We ran PBEsol on NbNi2Te2Se [P21/m] (remark: doubtful: it includes the strain energy of another functional's geometry) and found that its formation energy is -0.4 eV per atom.

When CoGe2 (cobalt digermanide) [I4/mcm, #140] is calculated with r2SCAN, the formation energy is 0.1 eV per atom.

When Cu2SnCl6 [R3, #146] is calculated with rVV10, the formation energy is -0.9 eV per atom.

We ran r²SCAN+SOC on LuAgTe2 [P-3m1] and found that its formation energy is -1.0 eV per atom.